First-principles data

Crystal  Symmetry  Case  Theory  Remark  Result  observed
SnHfS2  R-3m  neutral hafnium vacancy (V(Hf)), cell size N_atoms = 36  HSE12s  -  density of states within about 0.4 eV of the Fermi level 0.298 states/eV per atom  -
ordered Cd0.25Zn0.75S0.75Te0.25  Cm  (010) face, 9.9-Å-thick slab  hybrid DFT (HSE06)  -  ionization potential 6.1 eV  -
CuAgLa2  Pmn21  (010) face, 15.0-Å-thick slab  hybrid DFT (HSE06)  doubtful: it includes the strain energy of another functional's geometry  surface energy 0.9 J/m2  -
SnTiSe4  P-1  -  rVV10  -  density of states within about 0.4 eV of the Fermi level 0.437 states/eV per atom  -
2H-WSe2  P63/mmc  Pt substituting for W, 1 in 8  DD-RSH-CAM  -  theoretical widest gap near the Fermi level 0.697 eV; theoretical gap between filled and empty levels 0.697 eV  WSe2 (P63/mmc): band gap 1.2 eV (n-type)
MoW2ZrN2  P4mm  (110) face, 4.3-Å-thick slab  DFT (r2SCAN)  -  mean distance to the nearest neighbour 2.089 Å; distance between the film's outermost nuclei 2.509 Å; shortest distance between two atoms 2.034 Å  -
NiRhP  P31m  arsenic replacing phosphorus (As(P)) (3-fold site), on 1 of 9 sublattice sites  DFT-PBEsol  -  density of states within about 0.4 eV of the Fermi level 0.452 states/eV per atom  -
Al2Ca3O6  I4/mmm  (101) face, 3.6-Å-thick slab  HISS  doubtful: it includes the strain energy of another functional's geometry  surface energy 1.1 J/m2  -
Ta2CdO6  C2/m  -  r2SCAN50  -  theoretical band gap 8.7 eV  -
OsO2Cl2  -  iodine replacing chlorine (I(Cl)) in a sheet, on 1 of 8 sublattice sites  hybrid DFT (HSE06)  doubtful  largest spin moment on one atom 0.916 μB  -
ordered Mg0.2Hg0.6Zn0.2Te  R3m  -  DFT (r2SCAN)  -  formation energy -0.4 eV/atom  -
Sn2Ga3AgCa3  P-62m  (10-10) face, 18.8-Å-thick slab  DFT-PBEsol  -  surface energy 0.8 J/m2  -
RuO2  C2/m  (001) face, 10.8-Å-thick slab  DFT (LDA)  -  theoretical band gap 0.0 eV  bulk RuO2 (rutile, P42/mnm): band gap 0 eV (metallic, no gap)
Cu2YBaGe2  P-3m1  neutral germanium vacancy (V(Ge)), 24-atom supercell, elemental reference states  MACE-MPA-0 (machine-learned potential)  -  formation energy 2.1 eV  -
ordered AgAlS1.5Te0.5  C2  -  PET-OMAD-S (machine-learned potential)  -  shear modulus (Hill average) 17.94 GPa; Young's modulus (Hill average) 49.02 GPa; Poisson's ratio (Hill average) 0.367  -
SrZnSi  P63/mmc  Ga substituting for Si, 1 in 8  AM05  -  density of states within about 0.4 eV of the Fermi level 0.343 states/eV per atom  -
SrY2O4  Cmcm  -  DFT (r2SCAN)  doubtful  hole mass (harmonic mean over directions) 1.498 m_e  -
Ba3CaMg  Cmcm  (001) surface, 12.5 Å film  r2SCAN+SOC  -  surface energy 0.4 J/m2  -
Y4Sb3Bi  Pm-3m  neutral antimony on the bismuth site (Sb(Bi)), 32-atom supercell, elemental reference states  AM05  doubtful: it includes the strain energy of another functional's geometry  formation energy -0.5 eV  -
MnS2  P63mc  two-dimensional crystal, number of layers: 1  MS1  doubtful: it includes the strain energy of another functional's geometry  formation energy -0.7 eV/atom  -
H2MnPO5  C2/c  S substituting for O (next to 1 P), 1 in 20  hybrid DFT (HSE06)  not the ground state  lattice constant a 6.905 Å; lattice constant b 7.675 Å; lattice constant c 7.561 Å; mean distance from the doped site to its nearest neighbour 2.015 Å; change in volume per atom 3.400 %  -
CoMo2Ti3  P4/mmm  -  EAM (force field)  -  shear modulus (Hill average) 67.72 GPa; Young's modulus (Hill average) 177.2 GPa; elastic constant C11 224.3 GPa; elastic constant C12 123.7 GPa; elastic constant C13 125.8 GPa; elastic constant C33 192.1 GPa  -
GaSi3Sn4Bi4  Cm  -  DFT-PBEsol  -  volume 25 Å³/atom  -
ordered Hf0.75Zr0.25O2  Amm2  -  B1WC  -  theoretical widest gap near the Fermi level 5.886 eV; theoretical gap between filled and empty levels 5.886 eV  -
Be2GeSiP4  I-4  Sb substituting for P, 1 in 16  DD-PBE0  -  theoretical widest gap near the Fermi level 1.158 eV; theoretical gap between filled and empty levels 1.158 eV  -
ordered HgAl0.5Ga1.5Se2Te2  C2  -  DFT-PBEsol  -  hole mass (harmonic mean over directions) 0.183 m_e; energy of mixing from HgGa2Se2Te2 and HgAl2Se2Te2 in the C2 structure 1.110 meV/atom  -
ordered Ba2.5Sr0.5LaIn4  I4/mmm  -  hybrid DFT (HSE06)  -  density of states within about 0.4 eV of the Fermi level 0.537 states/eV per atom  -
Y5SiSe4  I4/m  (100) face, 4.5-Å-thick slab  DFT-PBEsol  -  surface energy 1.0 J/m2  -
PdCoCaGe2  I-4m2  -  DFT-PBEsol  -  lattice constant a 4.073 Å; lattice constant c 10.28 Å; density 6.829 g/cm³; mean distance to the nearest neighbour 2.558 Å; shortest distance between two atoms 2.410 Å  -
PdHfSi  Pnma  -  hybrid DFT (HSE06)  -  theoretical band gap 0.0 eV  -
AlZnNi4  C2/m  (100) face, 3.8-Å-thick slab  HISS  -  density of states within about 0.2 eV of the Fermi level 0.589 states/eV per atom  -
Fe2Cu2Ba3O5Se2  Fmmm  zinc replacing copper (Zn(Cu)), on 1 of 4 sublattice sites  DFT (r2SCAN)  not the ground state  substitution energy -0.5 eV  -